harmonic transition-state theory on optB88-vdW//rev-vdW-DF2 predicts that the reaction Ru(Me-amd)2(CO)2* → Ru(Me-amd)2(CO)* + CO* on Ru(0001) precovered with 5.7 CO per nm² (1.59 nm² cell, Me-amd: N,N'-dimethylacetamidinate) (remark: the same calculation in rev-vdW-DF2 missed its lab check on clean surfaces' barriers; may be too fast, as any rise to the separated fragments isn't counted) has a log10 of the forward rate coefficient in s⁻¹ at 200 °C of 9.7, a log10 of the forward rate coefficient in s⁻¹ at 300 °C of 10.4, a log10 of the forward rate coefficient in s⁻¹ at 400 °C of 10.9 and a log10 of the reactive sticking probability at 300 °C, assuming no blocking by the layer of 0.0.
DFT (r2SCAN) gives an O atom (bonded to 4 In; 3.97 Å from the defect) at interstitial H (charge -1; as H on metal; nearest metals In at 1.8 Å, In at 2.1 Å, In at 2.8 Å, In at 3.1 Å and In at 3.2 Å) in amorphous InZnO_x (In/Zn = 5/1) (remark: not checked against measurements; a learned potential made the glass; usually not the lowest form at this charge; without the cell's charged background, about 0.2 eV higher per unit of positive charge; with the core hole its sign may differ) an initial-state contribution to the O 1s binding energy shift from the average over O atoms in the defect-free film of 0.35 eV and a change in the atom's initial-state O 1s binding energy on introducing the defect of 0.06 eV.
r2SCAN on HSE06 geometries gives a defect pair of Zn on a lattice site and Cr in an interstitial position in diamond cubic Si (space group Fd3̄m) (charge +1, spin 3/2, about C3v symmetry, nucleus: Si with 4 Si at 2.34 to 2.35 Å, 4.9 Å from the atom with the most spin, mean of 3 alike) (remark: may be spin-contaminated; the isotropic part lacks core polarization) a Si-29 contact hyperfine constant of -7.56 MHz and an anisotropic part b of the silicon-29 hyperfine interaction (where A∥ = a + 2b) of -0.29 MHz.
rev-vdW-DF2 gives the band of the rock of CH3 bonded to Si (mixed with the antisymmetric Si-C stretch of CH3 bonded to Si; the 3rd highest in wavenumber of 3 such; 2 modes per cell) at the reacting site after the step SiMe3(NMe2) → SiMe3* + NMe2* on α-quartz SiO₂(0001), bare and siloxane-reconstructed (in-plane cell area of 1.4 nm²) (remark: such values missed their lab check in r2SCAN+rVV10; the product may have lower forms) a harmonic band position averaged over modes with intensities as weights of 674 cm^-1.
DFT-LDA predicts that Al-P co-doped m-HfO₂ (P21/c), 3.12 cat% Al and 3.12 cat% P (zero stress, one Hf₃₀AlPO₆₄ special quasirandom structure (SQS)) (remark: not checked against measurements) has a mean high-frequency relative permittivity of 4.88.
hybrid DFT (HSE06) predicts that an O vacancy near the Al₂O₃/As-terminated GaAs(001) interface (4.7 Å into amorphous Al₂O₃ from interface 1, the upper As-terminated GaAs(001) face against Al₂O₃, site bonded to 2 Al) (remark: one site in one model; one charge is only metastable; a lower structure may be missing; this method missed its lab check; includes rebonding) has a mass-weighted atomic displacement on charge capture or emission, ΔQ (+2/+1) of 10.2 amu^½ Å.
r2SCAN on r2SCAN+rVV10 geometries predicts that a surface Ir atom (bonded to 9 Ir, and to Cl of the adsorbate; 1.2 Å below the adsorbate-free surface's top heavy atom; one of 2 alike) beside reacted GaCl3 (split into Cl2Ga (on Ir) and Cl (on Ir)) on 0.25 ML O(fcc)/Ir(111)-(2×2) (θ = 0.98 nm⁻²) (remark: other products may be lower) has an Ir Bader charge (ground state) of 0.09 e, a Bader atomic charge q(Ir) in the core-hole final state, hole charge counted of -0.08 e and a CLS_max − CLS_min for Ir 4f7/2 over like atoms (initial state) of 0.13 eV.
DFT (r2SCAN) gives Siᵢ diffusion in Hf (space group P6₃/mmc) a local magnetic moment on Si in the transition state of 0 Bohr magnetons, a relaxation volume at the saddle point of 19.4 Å³ and a d_min(Si-Hf) at the TS of 2.45 Å.